Calculated properties

compound & case & method & remark & thermochemical threshold energy at 0 K [eV] \\
\hline
gas-phase ion-pair formation e⁻ + InHMe → InH⁺ + CH3⁻ + e⁻ & - & CCSD(T)//ωB97X-D3(BJ) & not checked against measurements & 9.04 \\
dissociative attachment process e + GeHF₂Cl → Cl + GeHF₂⁻ in the gas phase & - & ωB97M-V//ωB97X-D3(BJ) & not checked against measurements & 1.43 \\
the gas-phase dissociative electron attachment e⁻ + CrOBr2 → CrOBr⁻ + Br & - & B2GP-PLYP-D3(BJ)//ωB97X-D3(BJ) & not checked against measurements; spin-contaminated & 1.25 \\
gas-phase dissociative electron attachment e⁻ + Rh(acac)2 → Rh(acac)⁻ + acac & acac: acetylacetonato & B2GP-PLYP-D3(BJ)//ωB97X-D3(BJ) & not checked against measurements; a ground state's spin is unsure & 3.67 \\